Calculated properties

RbMoSeO6 [P312] was studied in r2SCAN-L, where its volume equals 15.9 A^3/atom. Ta4ZrNbC2N4 [Cm] was studied in HISS, where its volume equals 11.8 A^3/atom.